First-principles data

Formula & Symmetry & System & Method & Remark & Result \\
\hline
ordered PtSe$_{1.5}$Te$_{0.5}$ & #6 & bismuth substituting for tellurium, sublattice concentration 1/4 & r2SCAN+D3(BJ) & - & density of states within about 0.4 eV of the Fermi level 0.231 states/eV per atom \\
Ta3V3Si2Ge & P-6 & - & MS2 & - & net magnetic moment 0.4 μB per atom \\
ErCuGe & #186 & (11$\bar{2}$0) slab, film 4.2 angstroms in thickness & GGA-PBEsol & - & surface energy 1.5 J/m² \\
CaAg$_3$In & #107 & (100) slab, film 8.2 angstroms in thickness & N12 & doubtful & density of states within about 0.2 eV of the Fermi level 0.515 states/eV per atom \\
Ag$_7$Cu & #123 & (110) slab, film 6.1 angstroms in thickness & r²SCAN & - & surface energy 1.1 J/m² \\
Cu$_3$AsS$_4$ & #215 & antimony substituting for arsenic, sublattice concentration 1/4 & GGA-PBEsol & - & density of states within about 0.4 eV of the Fermi level 0.384 states/eV per atom \\
HfTi2VSi8 & P1 & neutral V-on-Si antisite (next to 2 Hf, 2 Si, 2 Ti and 2 V), 36-atom cell, from the pure elements & r²SCAN & - & formation energy 0.6 eV \\
V6Fe7 & R-3m & - & SevenNet-0 (machine-learned potential) & - & elastic constant C44 43.07 GPa; Poisson's ratio (Hill average) 0.374; longitudinal speed of sound in a polycrystal 5.896 km/s; transverse speed of sound in a polycrystal 2.646 km/s; elastic Debye temperature 390.0 K \\
AuSr$_{2}$N & R-3m, No. 166 & - & PET-OMAD-S (machine-learned potential) & without LO-TO splitting & highest zone-center phonon frequency 377 cm⁻¹ \\
La2AlSi & Pmc21 & As substituting for Si, 1 in 8 & GAM & - & density of states within about 0.4 eV of the Fermi level 1.052 states/eV per atom \\
Ga$_5$N$_2$PAs$_2$ & #8 & neutral missing gallium atom (next to 1 N), vs. pure elements, 30 atoms/cell & GGA-PBEsol & - & formation energy 1.8 eV \\
Ti5Ru4Pd & P4/mmm & neutral Pd vacancy, 40-atom cell & r²SCAN & doubtful: the result may have an error that comes from the set-up or the analysis & mean outward shift of the defect site's first shell of neighbours -0.049 Å \\
NbVCrCo & #139 & - & r²SCAN & doubtful & density of states within about 0.4 eV of the Fermi level 0.680 states/eV per atom; spin polarisation near the Fermi level 64.26 %; shear modulus (Hill average) 59.50 GPa; Young's modulus (Hill average) 160.1 GPa; largest spin moment on one atom 1.466 μB; Poisson's ratio (Hill average) 0.346 \\
Rb$_2$MgI$_4$ & #139 & - & r²SCAN & - & formation energy -1.6 eV per atom \\
Sn8Ge2S9Se & P1 & neutral Sn-on-S antisite (site 5 of 9), 40-atom cell, from the pure elements & GGA-PBEsol & - & formation energy 2.0 eV \\
CaNi$_4$Ge$_6$ & #121 & - & r2SCAN+rVV10 & - & volume 15 Å³ per atom \\
YVO$_4$ & #141 & scandium substituting for vanadium, sublattice concentration 1/6 & GGA-PBEsol & - & net spin moment of the cell 2 μB; largest spin moment on one atom 0.330 μB \\
Ta5MoN6 & P-6 & - & GGA-PBEsol & - & formation energy -1.2 eV per atom \\
Nb$_4$MoSi$_3$ & #15 & chromium substituting for molybdenum, sublattice concentration 1/4 & HSE & - & density of states within about 0.4 eV of the Fermi level 0.460 states/eV per atom \\
Fe$_3$Ir & #123 & platinum substituting for iridium, sublattice concentration 1/8 & GGA-PBEsol & - & density of states within about 0.4 eV of the Fermi level 0.843 states/eV per atom; spin polarisation near the Fermi level -10.13 %; net spin moment of the cell 70.02 μB; largest spin moment on one atom 2.748 μB \\
RhPt$_4$Al$_5$ & #83 & (101) slab, film 5.6 angstroms in thickness & r²SCAN & - & mean distance to the nearest neighbour 2.453 Å; distance between the film's outermost nuclei 4.771 Å; shortest distance between two atoms 2.429 Å \\
TaPt$_2$Pd & #59 & - & HSE & - & calculated band gap 0.0 eV \\
Fe$_3$Al & #194 & (10$\bar{1}$0) slab, film 8.8 angstroms in thickness & GGA-PBEsol & - & surface energy 2.2 J/m² \\
WO$_2$ & #225 & (110) slab, film 6.9 angstroms in thickness & r²SCAN & - & surface energy 1.0 J/m² \\